A surface Al atom (bonded to 3 N, and to N of the adsorbate; level with the adsorbate-free surface's top heavy atom; one of 3 alike) beside the adsorbed product of the step Ti(NMe2)4 → Ti(NMe2)3* + NMe2* on clean AlN(10$\bar{1}$0) slab (coverage 1.08 per nm²) was studied in r²SCAN ΔSCF on r²SCAN+rVV10 geometries (remark: its lab check passed, but had no case like this; its calibration, in a metal, may not carry over; the product may have lower forms), where its Al 2p3/2 core-level binding energy (CLBE, from the surface's pre-adsorption vacuum level, aligned to one measured peak) equals 77.90 eV.